Simulation summary

## Ag-Cu-Al compound Ag$_2$CuAl [P4/mmm], in the Ni$_2$CuAl lattice
HISS results
mean density of states in a window of roughly ±0.2 eV centred on E$_F$: 0.182 states/eV per atom
average Fermi velocity: 14.60 10⁵ m/s
stiffness matrix element C11: 585.0 GPa
stiffness matrix element C12: 331.0 GPa
stiffness matrix element C13: 454.1 GPa
stiffness matrix element C33: 438.8 GPa

## Ca-Ni compound Ca$_2$Ni$_3$ [P-3m1], in the Sr$_2$Ni$_3$ lattice
hybrid DFT (HSE06) results
mean density of states in a window of roughly ±0.2 eV centred on E$_F$: 0.581 states/eV per atom

## Pd-Zn-In compound PdZnIn$_4$ [P4/mmm]
DFT (r2SCAN) results
mean density of states in a window of roughly ±0.2 eV centred on E$_F$: 0.341 states/eV per atom

## Sr-Au-Ga compound SrAu$_2$Ga$_2$ [Fddd], in the SrRh$_2$Ga$_2$ lattice
HSEsol results
mean density of states in a window of roughly ±0.2 eV centred on E$_F$: 0.385 states/eV per atom